Calculated properties

crystal  symmetry  system  theory  remark  result
CdHg<sub>2</sub>Zn<sub>3</sub>Te<sub>6</sub>  Cm  neutral point defect Cd<sub>Hg</sub> (site 2 of 2), 36-atom supercell, referenced to the pure elements  r2SCAN+SOC  doubtful: it includes the strain energy of another functional's geometry  formation enthalpy -0.66 eV
In3GaAl4As8  Cm  neutral Ga-on-As antisite (site 2 of 8), 32-atom cell, from the pure elements  DFT-r2SCAN  doubtful  formation enthalpy 2.48 eV
ZrGa<sub>2</sub>Al<sub>3</sub>  -  (001)-cut slab, ~12 Å thick, indexed on the ordered crystal's axes, outermost Al replaced by In  DFT-HSE06  -  calculated bandgap 0.00 eV
Ni<sub>2</sub>AlP  P2<sub>1</sub>/c  (0 1 0) surface, thickness t = 13.6 Å  DFT (LDA)  doubtful: it includes the strain energy of another functional's geometry  E<sub>surf</sub> 1.86 J/m^2
TaRh3  P63/mmc  (10-10) surface, 9.5 Å film  DFT-r2SCAN  -  average nearest-neighbor distance 2.646 Å; height difference between the highest and lowest nuclei in the film 7.851 Å; smallest interatomic separation 2.590 Å
La4Sn2O  I4/mmm  -  MACE-MPA-0 (machine-learned potential)  -  min. optical phonon freq. at Γ (imag. as negative) 42.54 1/cm
Au<sub>2</sub>In  I4/mmm  point defect Pd<sub>Au</sub>, sublattice concentration 1/18  DFT-PBEsol  -  substitutional energy -0.51 eV
V<sub>3</sub>WAl<sub>2</sub>C<sub>2</sub>  P3m1  -  vdW-DF  -  D(E) averaged from about 0.4 eV below to about 0.4 eV above E<sub>F</sub> 0.581 states/eV per atom
RaBe<sub>2</sub>P<sub>2</sub>  I4/mmm  (1 0 0) surface, thickness t = 5.6 Å  DFT-HSE06  -  E<sub>surf</sub> 0.92 J/m^2
NaRhSe<sub>2</sub>  R-3m  neutral point defect Rh<sub>Se</sub>, 28-site supercell  PBEsol+DMFT  -  largest local d moment surviving at long times in the paramagnet 0.838 μ_B; max. d-shell μ<sub>inst</sub> 1.346 μ_B
Co<sub>3</sub>Pt<sub>5</sub>  Cmmm  neutral point defect V<sub>Co</sub> (next to 4 Co and 8 Pt), cobalt-rich, 32 atoms/cell  MACE-MPA-0 (machine-learned potential)  -  formation enthalpy 1.43 eV
PtPd<sub>4</sub>Bi  C2/m  -  PET-MAD-S 1.6 (machine-learned potential)  -  polycrystalline shear modulus in the Voigt-Reuss-Hill approximation 31.47 GPa; modulus of elasticity (Hill average) 88.23 GPa; Hill-averaged Poisson ratio 0.402; longitudinal wave speed c<sub>L</sub> in a polycrystal 3.718 km s⁻¹; shear sound speed (polycrystalline) 1.505 km s⁻¹; Debye temperature derived from elastic moduli 199.2 K
Sn<sub>2</sub>NiF<sub>6</sub>  P-3  2D slab, layer number N = 1  DFT-r2SCAN  -  ionization potential 7.03 eV
Ti<sub>4</sub>Mo<sub>4</sub>C<sub>3</sub>N<sub>5</sub>  P3m1  point defect B<sub>N</sub> (site 3 of 5), 20% B doping  DFT (LDA)  -  D(E) averaged from about 0.4 eV below to about 0.4 eV above E<sub>F</sub> 0.595 states/eV per atom
HfW<sub>2</sub>MoSi<sub>7</sub>As  Amm2  two dopants in close proximity  DFT-HSE06  doubtful: it includes the strain energy of another functional's geometry  defect pairing energy (negative when pairing is favourable) 0.040 eV
Mg<sub>8</sub>La  I4/mmm  (1 1 0) surface, thickness t = 13.6 Å  HSEsol  -  calculated bandgap 0.00 eV